Computed values

Calculations on incoming H atom adsorbed on Ru(10-15) with 5.9 C2H5 per nm² already on the surface (1.35 nm² cell) with RPBE//rev-vdW-DF2 (remark: the same calculation in rev-vdW-DF2 missed its lab check on clean surfaces; the layer rearranges into a lower form than its reference; the search may have missed a lower arrangement of the layer) yield a formation energy E_f with respect to gaseous H2 of -0.43 eV and a weakening of adsorption relative to the clean surface (positive if weaker) of 0.10 eV.

Calculations on self-trapped holes (a peroxide at charge +2) in amorphous InGaZnO4 (cooled at 3 K/ps) (on atoms within a few Å of an O site at the top of the valence band, originally bonded to Ga at 1.80 Å, Zn at 1.91 Å, Zn at 1.98 Å, Fermi level at the conduction band minimum, against the perfect film) with DD-PBE0 (remark: a learned potential made the glass; not checked against measurements, and a related check on crystals missed; a single hole may be bound too weakly; one site in one model) yield a defect formation energy, q = +1 of 2.45 eV.

Calculations on MoO2(CH3)Cl(ads) on Mo(321) with rev-vdW-DF2 (remark: this method missed its lab check) yield a formation energy (reference states: Mo(s), CH4(g), HCl(g), H2O(g), H2(g)) of -4.64 eV.